First-principles data

Crystal; Symmetry; Case; Functional; Remark; Result
added Cr atom in a-SiCN:H (H content 39 at.%); -; charge +2, Fermi level at mid-gap, mean over cells' lowest sites; r²SCAN+rVV10 on r²SCAN geometries; "not checked against measurements; the glass is a bond-switching model; the glass settled further in some cells"; "solution energy (against bulk Cr) 3.19 eV; solution energy (against a free Cr atom) -0.56 eV"
hexagonal Ta2AlC; P63/mmc, hexagonal; substitutional Pt impurity at the C site (Pt_C); RPBE on r²SCAN geometries; not checked against measurements; solution energy (against bulk Pt and diamond) 6.48 eV
interstitially incorporated Y in amorphous Ta4N; -; relaxed from the largest voids, mean over sites; PBEsol on r²SCAN geometries; "not checked against measurements; a learned potential made the glass"; solution energy (against bulk Y) 1.13 eV
hexagonal VSi2 (vanadium disilicide); P6222, hexagonal; bound S–vacancy pair, with the vacancy on the V site,, S next to 6 Si and 1 V, including the vacancy's formation, S taken from S2 gas, removed V referred to the pure element; r²SCAN+rVV10 on rescaled r²SCAN geometries; not checked against measurements; "solution energy (without zero-point energy) 4.30 eV; solution energy (with zero-point energy from r2SCAN) 4.34 eV"
hexagonal TaSi2 (tantalum disilicide); P6222, hexagonal; substitutional Nb impurity at the Si site (Nb_Si), rich limits set by the pure elements or spontaneous vacancies, ignoring other compounds; DFT (r2SCAN); not checked against measurements; "solution energy (Ta-rich, Nb from bulk Nb) 1.35 eV; solution energy (Si-rich, Nb from bulk Nb) 2.04 eV"
hexagonal NbSi2 (niobium disilicide); P6222, hexagonal; substitutional Ge impurity at the Si site (Ge_Si), rich limits set by the pure elements or spontaneous vacancies, ignoring other compounds; PBEsol on r²SCAN geometries; not checked against measurements; "solution energy (Nb-rich, Ge from bulk Ge) -0.57 eV; solution energy (Si-rich, Ge from bulk Ge) 0.42 eV"
Ta4N5; I4/m; Zn on N's site, the lowest of the inequivalent sites, rich limits set by the pure elements or spontaneous vacancies, ignoring other compounds; RPBE on r²SCAN geometries; not checked against measurements; "solution energy (Ta-rich, Zn from bulk Zn) 2.07 eV; solution energy (N-rich, Zn from bulk Zn) 3.48 eV"
trigonal V2N (divanadium nitride); P-31m, trigonal; substitutional Be impurity at the N site (Be_N), the lowest of the inequivalent sites, rich limits set by the pure elements or spontaneous vacancies, ignoring other compounds; PBEsol on r²SCAN geometries; not checked against measurements; "solution energy (V-rich, Be from bulk Be) 1.63 eV; solution energy (N-rich, Be from bulk Be) 5.00 eV"
atomic Y incorporated interstitially in silicon-rich a-SiN:H ([H] = 13 at.%); -; charge +3, Fermi level at mid-gap, mean over cells' lowest sites; HSE06 on r²SCAN geometries; "not checked against measurements; the glass is a bond-switching model"; solution energy (against a free Y atom) -2.87 eV
tetragonal Mo2N (dimolybdenum nitride); I41/amd, tetragonal; interstitial Pd (Pd_i); DFT (r2SCAN); "not checked against measurements; the host's order may not be its lowest; the perfect host can distort, which makes this less sure; the ideal crystal is unstable in this method; a lower, disordered structure isn't counted"; solution energy (against bulk Pd) 4.13 eV
hexagonal TaN (tantalum nitride); P-62m, hexagonal; substitutional Be impurity at the Ta site (Be_Ta), the lowest of the inequivalent sites; DFT (r2SCAN); "not checked against measurements; may not be converged with the cell's size"; solution energy (against bulk Be and bulk Ta) 2.15 eV
cubic TiC (titanium carbide); Fm-3m, cubic; interstitial vanadium; PBEsol on r²SCAN geometries; not checked against measurements; solution energy (against bulk V) 6.95 eV
orthorhombic ZrSi2 (zirconium disilicide); Cmcm, orthorhombic; substitutional Ge impurity at the Si site (Ge_Si), the lowest of the inequivalent sites; optB86b-vdW on r²SCAN geometries; not checked against measurements; solution energy (against bulk Ge and bulk Si) 0.06 eV
RuO2; P42/mnm; S trapped at a vacancy of O, S next to 3 Ru and 1 O, including the vacancy's formation, S taken from S2 gas, removed O referred to the pure element; r²SCAN+rVV10 on rescaled r²SCAN geometries; "not checked against measurements; run without spin, though r2SCAN would give the crystal moments"; "solution energy (without zero-point energy) 2.30 eV; solution energy (with zero-point energy from r2SCAN) 2.36 eV"
tetragonal Ta (tantalum); P42/mnm, tetragonal; vacancy-trapped sulfur, the lowest of the inequivalent Ta sites, S next to 8 Ta, including the vacancy's formation, S taken from S2 gas; PBEsol on rescaled r²SCAN geometries; not checked against measurements; "solution energy (without zero-point energy) -1.61 eV; solution energy (with zero-point energy from r2SCAN) -1.59 eV"
hexagonal VN (vanadium nitride); P-6m2, hexagonal; substitutional Y impurity at the vanadium site (Y_V); DFT (r2SCAN); "not checked against measurements; a structure wasn't relaxed in its final electronic state"; solution energy (against bulk Y and bulk V) 3.80 eV
non-crystalline InGaZnO4; -; one Ar atom, at one cell's lowest site, centred 2.29 Å from the nearest atom of the undisturbed glass, closest contact Ar to Zn 2.83 Å; PBE0-D3(BJ) on r²SCAN+rVV10 geometries; "not checked against measurements; a learned potential made the glass; bonds of the glass change"; solution energy (from the free gas, negative if bound) 0.71 eV
single Ir interstitial in bond-switching amorphous SiO2 of ordinary density; -; charge +2, Fermi level at mid-gap, mean over cells' lowest sites; DFT (r2SCAN); "not checked against measurements; the glass is a bond-switching model"; "solution energy (against bulk Ir) 7.60 eV; solution energy (against a free Ir atom) 0.49 eV"
OsAl; Pm-3m; Ag on Os's site; optB86b-vdW on r²SCAN geometries; not checked against measurements; solution energy (against bulk Ag and bulk Os) 0.46 eV
interstitially incorporated Ir in amorphous Ta2O5; -; charge -1, Fermi level at mid-gap, mean over cells' lowest sites; DD-PBE0 on r²SCAN geometries; "not checked against measurements; a learned potential made the glass"; solution energy (against a free Ir atom) -2.32 eV
orthorhombic IrSi (iridium monosilicide); Pnma, orthorhombic; interstitial Ar (Ar_i), most stable site, Ar next to 4 Ir and 5 Si, host Si/Ir displaced off the lattice sites, Ar taken from Ar gas; DFT (r2SCAN); "not checked against measurements; the small cell strains the interstitial, raising its energy"; "solution energy (without zero-point energy) 8.05 eV; solution energy (with zero-point energy) 8.09 eV"
W2C; P-31m; Rh on C's site, the lowest of the inequivalent sites; optB86b-vdW on r²SCAN geometries; not checked against measurements; solution energy (against bulk Rh and diamond) 4.24 eV
interstitially incorporated Bi in amorphous Mo2C; -; relaxed from the largest voids, mean over sites; DFT (r2SCAN); "not checked against measurements; a learned potential made the glass"; solution energy (against bulk Bi) 3.41 eV
hexagonal Ti2AlC; P63/mmc, hexagonal; substitutional Zn impurity at the Ti site (Zn_Ti); optB86b-vdW on r²SCAN geometries; not checked against measurements; solution energy (against bulk Zn and bulk Ti) 3.09 eV